Computed values

Task: estimate the transition-state theory on r2SCAN+rVV10 result for the etch step (*O)3SiBr + HCl(g) → (*O)3SiCl + HBr(g) (HCl replacing Br) on α-cristobalite SiO2(101) with 4.9 single silanols per nm² (1.63 nm² cell) (remark: this method missed its lab check on barriers).
Answer: log10 of the rate of crossing the barrier in s⁻¹ (from the gas at 1 Torr, per free site, 25 °C) -22.7, log10 of the rate of crossing the barrier in s⁻¹ (from the gas at 1 Torr, per free site, 250 °C) -12.0, log10 of the rate of crossing the barrier in s⁻¹ (from the gas at 1 Torr, per free site, 600 °C) -6.1, log10 of the rate constant of crossing the barrier in s⁻¹ (from the adsorbed state, 25 °C) -19.9, log10 of the rate constant of crossing the barrier in s⁻¹ (from the adsorbed state, 250 °C) -6.0 and log10 of the rate constant of crossing the barrier in s⁻¹ (from the adsorbed state, 600 °C) 1.4

Task: estimate the transition-state theory on HSE06-D3(BJ)//r2SCAN+rVV10 with a ωB97M-V cluster correction result for the reaction Si-H* + MoO2Cl2 → Si-MoO2Cl* + HCl (ligand exchange on a hydrogen-ended surface) on Si(110) with each top-layer Si atom bearing one H (1.25 nm² cell) (remark: not checked against measurements).
Answer: log10 of the rate of crossing the barrier in s⁻¹ (from the gas at 1 Torr, per free site, 100 °C) -18.4, log10 of the rate of crossing the barrier in s⁻¹ (from the gas at 1 Torr, per free site, 200 °C) -14.3, log10 of the rate of crossing the barrier in s⁻¹ (from the gas at 1 Torr, per free site, 300 °C) -11.6, log10 of the rate of crossing the barrier in s⁻¹ (from the gas at 1 Torr, per free site, 400 °C) -9.7, log10 of the rate constant of crossing the barrier in s⁻¹ (from the adsorbed state, 100 °C) -12.1 and log10 of the rate constant of crossing the barrier in s⁻¹ (from the adsorbed state, 200 °C) -7.0